formula	system	functional	remark	binding energy (positive if bound) relative to 2 separate atoms of interstitial H 3.8 Å into the amorphous HfO2 (Fermi level at the VBM of amorphous InGa3Zn2O8) [eV]	binding energy (positive if bound) relative to 2 separate atoms of interstitial H 3.8 Å into the amorphous HfO2 (Fermi level at mid-gap of amorphous InGa3Zn2O8) [eV]	binding energy (positive if bound) relative to 2 separate atoms of interstitial H 3.8 Å into the amorphous HfO2 (Fermi level at the CBM of amorphous InGa3Zn2O8) [eV]
defect complex V_O + 2 H near the heterointerface of an amorphous HfO2 film on amorphous InGa3Zn2O8	0.2 Å deep in a-HfO2, measured from interface 1	HSE	one site in one model; includes a wider rearrangement of the stack; a lower structure may be missing; the passivant doesn't stay bonded at the defect; not checked against measurements	-0.73	-0.73	-0.73